According to RPBE + a wind-force scattering model, the hop of a host Rh atom into an adjacent Rh vacancy in rhodium aluminide in Pm-3m (jump distance 2.98 Å, fractional displacement (1, 0, 0)) (remark: the same calculation in r2SCAN missed its lab check; the scattering model may not suit this case; its sign is often wrong in transition metals) has an electron-wind coefficient K, the wind's effective charge times the resistivity (negative if pushed along the electron flow) (current along the jump) of 83 μΩ cm.

According to RPBE + a wind-force scattering model, the hop of a host Rh atom into an adjacent Rh vacancy in Rh2Si in Pnma (2.81 Å hop, Δr = (0.32, -0.5, 0.14) in fractional coordinates, from the Rh 4c site (NN Si, 2.39 Å) to a symmetry-equivalent site) (remark: the same calculation in r2SCAN missed its lab check; its sign is often wrong in transition metals) has an electron-wind coefficient K, the wind's effective charge times the resistivity (negative if pushed along the electron flow) (current along the jump) of -169 μΩ cm.

At the RPBE + a wind-force scattering model level, the jump of one host Si atom into a neighboring Si vacancy in TiSi2 in Cmcm (2.38 Å jump with fractional vector 0, 0.12, 0.5, from the 4c Si site whose nearest neighbor is Si at 2.38 Å to an equivalent one) (remark: the same calculation in r2SCAN missed its lab check; the scattering model may not suit this case; its sign is often wrong in transition metals) shows an electron-wind coefficient K, the wind's effective charge times the resistivity (negative if pushed along the electron flow) (current along the jump) of 44 μΩ cm.

According to RPBE + a wind-force scattering model, the jump of one solute Nb atom into a neighboring Au vacancy in Au in Fm-3m (2.92 Å jump with fractional vector 0, 0.5, 0.5) (remark: the same calculation in r2SCAN missed its lab check; not relaxed in its magnetic state; may depend on the cell's size) has an electron-wind coefficient K, the wind's effective charge times the resistivity (negative if pushed along the electron flow) (current along the jump) of -787 μΩ cm.

According to LAK + a wind-force scattering model, the hop of a host Si atom into an adjacent Si vacancy in calcium disilicide in R-3m (Si(6c) → Si(6c) jump between equivalent sites, d = 3.87 Å, fractional displacement (0, 1, 0), site with nearest neighbor Si at 2.38 Å) (remark: the same calculation in r2SCAN missed its lab check; may be far off, as the crystal has few carriers; may depend on the cell's size; the calculated sign isn't robust) has an electron-wind coefficient K, the wind's effective charge times the resistivity (negative if pushed along the electron flow) (current along the jump) of -290 μΩ cm.

At the LAK + a wind-force scattering model level, the migration of a substitutional Mo impurity atom into a neighboring V_Al in aluminium in Fm-3m (jump distance 2.83 Å, fractional displacement (0, 0.5, 0.5)) (remark: the same calculation in r2SCAN missed its lab check) shows an electron-wind coefficient K, the wind's effective charge times the resistivity (negative if pushed along the electron flow) (current along the jump) of -1540 μΩ cm.

At the PBEsol + a wind-force scattering model level, the jump of one solute Ti atom into a neighboring Ag vacancy in Ag in Fm-3m (2.9 Å jump with fractional vector 0, 0.5, 0.5) (remark: the same calculation in r2SCAN missed its lab check; the functionals differ widely; not relaxed in its magnetic state) shows an electron-wind coefficient K, the wind's effective charge times the resistivity (negative if pushed along the electron flow) (current along the jump) of -601 μΩ cm.

At the r2SCAN + a wind-force scattering model level, the hop of a host Zr atom into an adjacent Zr vacancy in zirconium disilicide in Cmcm (jump distance 3.67 Å, fractional displacement (0, 0, -1)) (remark: this method missed its lab check; its sign is often wrong in transition metals) shows an electron-wind coefficient K, the wind's effective charge times the resistivity (negative if pushed along the electron flow) (current along the jump) of -271 μΩ cm.

At the RPBE + a wind-force scattering model level, the migration of a substitutional Ge impurity atom into a neighboring V_Cu in copper in Fm-3m (jump distance 2.53 Å, fractional displacement (0, 0.5, 0.5)) (remark: the same calculation in r2SCAN missed its lab check) shows an electron-wind coefficient K, the wind's effective charge times the resistivity (negative if pushed along the electron flow) (current along the jump) of -341 μΩ cm.

According to r2SCAN + a wind-force scattering model, the hop of a host Ir atom into an adjacent Ir vacancy in AlIr in Pm-3m (jump distance 2.99 Å, fractional displacement (1, 0, 0)) (remark: this method missed its lab check; the calculated sign isn't robust; its sign is often wrong in transition metals) has an electron-wind coefficient K, the wind's effective charge times the resistivity (negative if pushed along the electron flow) (current along the jump) of 18 μΩ cm.

According to RPBE + a wind-force scattering model, the hop of a host Mo atom into an adjacent Mo vacancy in pentamolybdenum trisilicide in I4/mcm (2.72 Å hop between equivalent Mo 16k sites, jump vector (0.2, -0.2, 0) in fractional coordinates) (remark: the same calculation in r2SCAN missed its lab check; the calculated sign isn't robust; its sign is often wrong in transition metals) has an electron-wind coefficient K, the wind's effective charge times the resistivity (negative if pushed along the electron flow) (current along the jump) of 4 μΩ cm.

At the r2SCAN + a wind-force scattering model level, the hop of a host Al atom into an adjacent Al vacancy in AlMo3 in Pm-3n (jump distance 4.28 Å, fractional displacement (0.5, 0.5, 0.5)) (remark: this method missed its lab check; the scattering model may not suit this case; its sign is often wrong in transition metals) shows an electron-wind coefficient K, the wind's effective charge times the resistivity (negative if pushed along the electron flow) (current along the jump) of 143 μΩ cm.

According to RPBE + a wind-force scattering model, the hop of a host Al atom into an adjacent Al vacancy in niobium trialuminide in I4/mmm (Al(2b) → Al(4d) jump, d = 2.88 Å, fractional displacement (-0.5, 0, -0.25), D0_22 structure) (remark: the same calculation in r2SCAN missed its lab check; the scattering model may not suit this case; may be far off, as the crystal has few carriers; the calculated sign isn't robust; its sign is often wrong in transition metals) has an electron-wind coefficient K, the wind's effective charge times the resistivity (negative if pushed along the electron flow) (current along the jump) of -28 μΩ cm.

At the PBEsol + a wind-force scattering model level, the migration of a substitutional Ta impurity atom into a neighboring V_Ru in elemental ruthenium in P6_3/mmc (jump distance 2.7 Å, fractional displacement (1, 1, 0)) (remark: the same calculation in r2SCAN missed its lab check; its sign is often wrong in transition metals) shows an electron-wind coefficient K, the wind's effective charge times the resistivity (negative if pushed along the electron flow) (current along the jump) of 98 μΩ cm.

At the PBEsol + a wind-force scattering model level, the migration of a substitutional Si impurity atom into a neighboring V_Rh in elemental rhodium in Fm-3m (jump distance 2.69 Å, fractional displacement (0, 0.5, 0.5)) (remark: the same calculation in r2SCAN missed its lab check; its sign is often wrong in transition metals) shows an electron-wind coefficient K, the wind's effective charge times the resistivity (negative if pushed along the electron flow) (current along the jump) of 70 μΩ cm.

At the RPBE + a wind-force scattering model level, the migration of a substitutional Cr impurity atom into a neighboring V_Mo in molybdenum in Im-3m (jump distance 2.73 Å, fractional displacement (0.5, 0.5, 0.5)) (remark: the same calculation in r2SCAN missed its lab check; the functionals differ widely; its sign is often wrong in transition metals) shows an electron-wind coefficient K, the wind's effective charge times the resistivity (negative if pushed along the electron flow) (current along the jump) of -100 μΩ cm.

According to PBEsol + a wind-force scattering model, the migration of a substitutional Fe impurity atom into a neighboring V_Ir in iridium in Fm-3m (jump distance 2.72 Å, fractional displacement (0, 0.5, 0.5)) (remark: the same calculation in r2SCAN missed its lab check; its sign is often wrong in transition metals) has an electron-wind coefficient K, the wind's effective charge times the resistivity (negative if pushed along the electron flow) (current along the jump) of 73 μΩ cm.

According to LAK + a wind-force scattering model, the migration of a substitutional Zn impurity atom into a neighboring V_Nb in columbium in Im-3m (jump distance 2.86 Å, fractional displacement (0.5, 0.5, 0.5)) (remark: the same calculation in r2SCAN missed its lab check; its sign is often wrong in transition metals) has an electron-wind coefficient K, the wind's effective charge times the resistivity (negative if pushed along the electron flow) (current along the jump) of 55 μΩ cm.

At the r2SCAN + a wind-force scattering model level, the jump of one host Al atom into a neighboring Al vacancy in AuAl in P21/m (3.43 Å jump with fractional vector 0, -1, 0, from the 2e Al site whose nearest neighbor is Au at 2.59 Å to an equivalent one, cell with β = 92°) (remark: this method missed its lab check) shows an electron-wind coefficient K, the wind's effective charge times the resistivity (negative if pushed along the electron flow) (current along the jump) of -62 μΩ cm.

According to LAK + a wind-force scattering model, the hop of a host Cu atom into an adjacent Cu vacancy in AlCu3 in Pmmn (2.56 Å hop between equivalent Cu(4e) sites, fractional vector (-0.5, 0, -0.33), a < b) (remark: the same calculation in r2SCAN missed its lab check) has an electron-wind coefficient K, the wind's effective charge times the resistivity (negative if pushed along the electron flow) (current along the jump) of -69 μΩ cm.

According to RPBE + a wind-force scattering model, the hop of a host Al atom into an adjacent Al vacancy in AlPt in P2_13 (jump distance 3.02 Å, fractional displacement (-0.19, 0.31, 0.5)) (remark: the same calculation in r2SCAN missed its lab check; its sign is often wrong in transition metals) has an electron-wind coefficient K, the wind's effective charge times the resistivity (negative if pushed along the electron flow) (current along the jump) of -28 μΩ cm.

At the RPBE + a wind-force scattering model level, the hop of a host Si atom into an adjacent Si vacancy in zirconium monosilicide in Cmcm (jump distance 2.44 Å, fractional displacement (0, -0.16, -0.5)) (remark: the same calculation in r2SCAN missed its lab check; its sign is often wrong in transition metals) shows an electron-wind coefficient K, the wind's effective charge times the resistivity (negative if pushed along the electron flow) (current along the jump) of -95 μΩ cm.

According to LAK + a wind-force scattering model, the jump of one solute In atom into a neighboring Ta vacancy in Ta in Im-3m (2.86 Å jump with fractional vector 0.5, 0.5, 0.5) (remark: the same calculation in r2SCAN missed its lab check; its sign is often wrong in transition metals) has an electron-wind coefficient K, the wind's effective charge times the resistivity (negative if pushed along the electron flow) (current along the jump) of 62 μΩ cm.

At the RPBE + a wind-force scattering model level, the hop of a host Al atom into an adjacent Al vacancy in copper dialuminide in I4/mcm (jump distance 3.19 Å, fractional displacement (0.18, -0.5, 0)) (remark: the same calculation in r2SCAN missed its lab check) shows an electron-wind coefficient K, the wind's effective charge times the resistivity (negative if pushed along the electron flow) (current along the jump) of -133 μΩ cm.